Computed values

formula; symmetry; functional; result
MoW3Se2Te6; Pm; rVV10; calculated band gap 0.00 eV
NiRu; C2/m; DFT (PBEsol); volume 11.9 Å³ per atom